Computed values

Within r2SCAN+rVV10, Mo(NMe2)4 adsorbed on bare monoclinic WO3(001) (not dissociated, surface concentration 0.92E14 cm-2) (remark: the gap nearly closes, so it's sensitive to the cell and method) is found to have a d_min(Mo_ads-O_surf) of 2.19 Å and a largest Δr(Mo–N) upon adsorption of 0.016 Å.
The reaction Si-C + NH3 → Si-NH2 + H-C of one molecule with one Si-C bond in amorphous SiOCN with 11% H (modelled as Si40O40N18C10H14) (at one 1.84 Å bond picked as typical, with the attacked Si bonded to 1 O and 3 C, and the leaving C to 2 H and 2 Si at angles of 105°, 109° and 114° to the bond) was studied in transition-state theory on r2SCAN+rVV10 (remark: not checked against measurements; the glass is a bond-switching model; other bonds change too; may be several orders of magnitude too high; includes the molecule's move from another atom, where it may react more easily; no tunnelling or back reaction), where its log₁₀ of the elementary-step rate constant in s⁻¹ once the molecule has reached the bond, at 25 °C equals -37.8.